Within HSE06, a gold substitutional on zirconium in m-zirconium(IV) oxide (charge -2, spin 1/2, about C1 symmetry, nucleus: O with 1 Au at 2.09 Å and 3 Zr at 2.09 to 2.24 Å, 2.09 Å from the atom with the most spin) is found to have a smallest-magnitude principal value of the ¹⁷O hyperfine tensor of -36.7 MHz, an oxygen-17 hyperfine interaction tensor eigenvalue with the middle absolute value of -36.9 MHz, an oxygen-17 hyperfine interaction tensor eigenvalue farthest from zero of -74.7 MHz and a core spin-polarisation contribution to A$_{iso}$(¹⁷O) of 9.85 MHz. Within HSE06, a copper interstitial defect paired with an aluminum substitutional on hafnium in monoclinic hafnium(IV) oxide (charge +3, spin 1/2, about C1 symmetry, nucleus: O with 3 Hf at 2.05 to 2.14 Å, 2.53 Å from the atom with the most spin) is found to have a smallest-magnitude principal value of the ¹⁷O hyperfine tensor of 0.52 MHz, an oxygen-17 hyperfine interaction tensor eigenvalue with the middle absolute value of 1.02 MHz, an oxygen-17 hyperfine interaction tensor eigenvalue farthest from zero of -60.3 MHz and a core spin-polarisation contribution to A$_{iso}$(¹⁷O) of 17.2 MHz. A gallium substitutional on aluminum paired with a gallium substitutional on aluminum in α-aluminum(III) oxide (R$\bar{3}$c, No. 167) (charge +1, spin 1/2, about C1 symmetry, nucleus: O with 4 Al at 1.89 to 2.08 Å, 2.42 Å from the atom with the most spin) was studied in HSE06, where its smallest-magnitude principal value of the ¹⁷O hyperfine tensor equals 10.0 MHz, its oxygen-17 hyperfine interaction tensor eigenvalue with the middle absolute value equals 10.1 MHz, its oxygen-17 hyperfine interaction tensor eigenvalue farthest from zero equals -113 MHz and its core spin-polarisation contribution to A$_{iso}$(¹⁷O) equals 34.3 MHz. Within HSE06, an iron substitutional on gallium paired with a fluorine substitutional on oxygen in β-gallium sesquioxide (C2/m, No. 12) (charge +1, spin 5/2, on the O site with 3 Ga at a mean 1.91 Å and the Ga site with 6 O at a mean 2.00 Å, about C1 symmetry, nucleus: O with 2 Ga at 1.84 to 1.96 Å and 1 Fe at 1.93 Å, 1.93 Å from the atom with the most spin) is found to have a smallest-magnitude principal value of the ¹⁷O hyperfine tensor of -9.76 MHz, an oxygen-17 hyperfine interaction tensor eigenvalue with the middle absolute value of -12.8 MHz, an oxygen-17 hyperfine interaction tensor eigenvalue farthest from zero of -18.9 MHz and a core spin-polarisation contribution to A$_{iso}$(¹⁷O) of 3.95 MHz.